DFT results

MoCl5 adsorbed on a full inhibitor layer of acetylacetone (enol) (bound by Hacac → C5H7O2* + ½ H2; 2.7 per nm²), less one molecule per cell, on clean W(110) (cell footprint 1.48 nm²) was studied in r2SCAN+rVV10, where its minimum Cl(molecule)–W(surface) distance equals 2.45 Å, its minimum Mo(molecule)–W(surface) distance equals 2.67 Å, its height of the precursor Mo atom above the topmost heavy atom of the undisturbed layer equals -1.0 Å and its net Bader charge on the adsorbed molecule equals -1.83 e.